Simulation summary

ordered In0.5Al0.5Te in I4/mcm by HSE (remark: doubtful: it includes the strain energy of another functional's geometry) -> E_form -0.48 eV per atom
In3Ga4PAs6 in R3m by r²SCAN -> E_form -0.39 eV per atom
YZnSbO in P4/nmm by GGA-PBEsol -> E_form -1.73 eV per atom
Ni6Au2SnPb11 in Pm by r²SCAN -> E_form 0.04 eV per atom